Computed values

| Compound | Symmetry | System | Theory | Remark | Surface energy [J/m2] |
|---|---|---|---|---|---|
| Y2GaTe(001) | Cmcm | film thickness 8.2 Å | hybrid DFT (HSE06) | doubtful: it includes the strain energy of another functional's geometry | 1.09 |
| ScTi2Ru3(101) | P4/mmm | film thickness 11.7 Å | DFT (PBEsol) | - | 2.78 |
| Zr4FeAg | P4/mcc | (101) surface, 8.4 Å film | PET-OMat-S (machine-learned potential) | - | 1.49 |
| Zr5C4 | R-3m | (10-11) surface, 5.7 Å film | PET-OMAD-S (machine-learned potential) | - | 3.01 |
| PdPtGe | I-4m2 | (100) surface, 9.9 Å film | hybrid DFT (HSE06) | doubtful: it includes the strain energy of another functional's geometry | 1.22 |
| TiNb | P4/mmm | (110) surface, 7.2 Å film | HSE12 | doubtful: it includes the strain energy of another functional's geometry | 2.35 |
| Ti5In2Bi(100) | I4/mmm | film thickness 8.4 Å | vdW-DF3-opt2 | doubtful: it includes the strain energy of another functional's geometry | 1.44 |
| NaBH4 | P42/nmc | (110) surface, 9.0 Å film | BEEF-vdW | - | 0.14 |
| Fe3Al2B2(100) | Cmmm | film thickness 7.2 Å | SevenNet-0 (machine-learned potential) | - | 2.60 |
| In3Se(11-20) | R-3m | film thickness 5.9 Å | rev-vdW-DF2 | doubtful: it includes the strain energy of another functional's geometry | 0.41 |
| W2Cr(001) | Cmcm | film thickness 6.5 Å | DFT (PBEsol) | - | 3.54 |
| LiTlSe2(110) | I-42d | film thickness 8.4 Å | DFT (PBEsol) | - | 0.35 |
| Ir2Rh(110) | P4/mmm | film thickness 7.6 Å | DFT (PBEsol) | - | 3.23 |
| VNiGa2(110) | P4/mmm | film thickness 7.7 Å | MACE-MPA-0 (machine-learned potential) | - | 1.27 |
| Ti2Ni2AlBi | I-42d | (110) surface, 4.1 Å film | MACE-MPA-0 (machine-learned potential) | - | 1.24 |
| BaMg2AgZn(100) | I4mm | film thickness 4.6 Å | r2SCAN+SOC | - | 0.68 |
| Ti6MoCo5(001) | Immm | film thickness 18.8 Å | DFT (r2SCAN) | doubtful | 2.35 |
| K2NiF4-type Cs2AgF4(001) | I4/mmm | film thickness 14.4 Å | DFT (r2SCAN) | - | 0.14 |
| V5Pd(110) | C2/m | film thickness 11.4 Å | WC | doubtful: it includes the strain energy of another functional's geometry | 2.83 |
| Zr2TaRh | P4/mmm | (110) surface, 4.6 Å film | r2SCAN+rVV10 | - | 1.99 |
| LaCuIn(10-10) | P-62m | film thickness 12.9 Å | AM05 | doubtful: it includes the strain energy of another functional's geometry | 1.28 |
| Pd5Au4Ag2(010) | P-1 | film thickness 9.6 Å | hybrid DFT (HSE06) | doubtful: it includes the strain energy of another functional's geometry | 1.27 |
| Na3Tl2Br5(100) | C2/m | film thickness 6.3 Å | mBEEF | doubtful: it includes the strain energy of another functional's geometry | 0.23 |
| AgCuAl3(110) | I4mm | film thickness 4.0 Å | DFT (r2SCAN) | - | 1.21 |